According to DFT (r2SCAN), Ca₃N₄Ta₂ (space group P3̄m1) has a magnetic moment per atom of 0.00 Bohr magnetons per atom.
At the DFT (r2SCAN) level, LiSc2Ni2CuSn2 (space group R3m) shows a magnetic moment per atom of 0.00 Bohr magnetons per atom.
At the DFT (r2SCAN) level, Zn2CoMn9N12 (space group P-3m1) shows a magnetic moment per atom of 0.45 Bohr magnetons per atom.
At the DFT (r2SCAN) level, ScHf2TaC4 (space group R-3m) shows a magnetic moment per atom of 0.00 Bohr magnetons per atom.
At the DFT (r2SCAN) level, ordered Zr₀.₅Ti₀.₅O₂ (space group I4₁/a) shows a magnetic moment per atom of 0.00 Bohr magnetons per atom.
According to DFT (PBEsol), Ir2B (space group P63/mmc) has a magnetic moment per atom of 0.00 Bohr magnetons per atom.
At the DFT (r2SCAN) level, ScCrBC (space group P63mc) shows a magnetic moment per atom of 0.00 Bohr magnetons per atom.
According to hybrid DFT (HSE06), AlN₄TaZn₂ (space group I4̄2m) has a magnetic moment per atom of 0.00 Bohr magnetons per atom.
According to DFT (r2SCAN), chalcopyrite In₀.₅Ga₀.₅P has a magnetic moment per atom of 0.00 Bohr magnetons per atom.
According to DFT (r2SCAN), B₂Be₂GdRu (space group Pbam) has a magnetic moment per atom of 1.10 Bohr magnetons per atom.
At the r2SCAN+rVV10 level, Bi₈Cu₂LiSb (space group P3m1) shows a magnetic moment per atom of 0.00 Bohr magnetons per atom.
According to r2SCAN+rVV10, ZnTe (space group Cmcm) has a magnetic moment per atom of 0.00 Bohr magnetons per atom.
According to r2SCAN+rVV10, KCdCl3 (space group R-3) has a magnetic moment per atom of 0.00 Bohr magnetons per atom.
According to r2SCAN+rVV10, tolbachite (Cl₂Cu) has a magnetic moment per atom of 0.00 Bohr magnetons per atom.
At the DFT (r2SCAN) level, Al₂CN (space group Pm) (remark: the magnetic order is undecided) shows a magnetic moment per atom of 0.15 Bohr magnetons per atom.
At the DFT (r2SCAN) level, KO₈SbW₂ (space group P1̄) shows a magnetic moment per atom of 0.00 Bohr magnetons per atom.
At the DFT (r2SCAN) level, marcasite FeS₂ (space group Pnnm) shows a magnetic moment per atom of 0.00 Bohr magnetons per atom.
According to DFT (r2SCAN), CsHo₂Te₃ (space group P6₃/mmc) (remark: 4f moments left out) has a magnetic moment per atom of 0.00 Bohr magnetons per atom.
According to hybrid DFT (HSE06), BeB2CN4 (space group P-6) has a magnetic moment per atom of 0.00 Bohr magnetons per atom.
According to hybrid DFT (HSE06), MgN₆Zr₄ (space group P1̄) has a magnetic moment per atom of 0.00 Bohr magnetons per atom.
At the DFT (r2SCAN) level, Mn3Ta2O8 (space group I41/a) shows a magnetic moment per atom of 0.00 Bohr magnetons per atom.
According to r2SCAN+rVV10, Bi₂O₇Ti₂ (space group P4₁2₁2) has a magnetic moment per atom of 0.00 Bohr magnetons per atom.
According to DFT (r2SCAN), Ca₇N₆Zr (space group Ibam) has a magnetic moment per atom of 0.00 Bohr magnetons per atom.
According to DFT (r2SCAN), AsNi₂Sn (space group P6̄m2) has a magnetic moment per atom of 0.00 Bohr magnetons per atom.